| Crystal | Symmetry | System | Functional | Result |
|---|---|---|---|---|
| Ba2FeF6 | I4/mmm | spins alternating (101) planes | r2SCAN meta-GGA | theoretical density 5.393 g/cm³; average nearest-neighbor distance ⟨d_NN⟩ 2.269 Å |
| PbTiAs2O8 | P-3 | - | TASK | theoretical band gap 3.42 eV |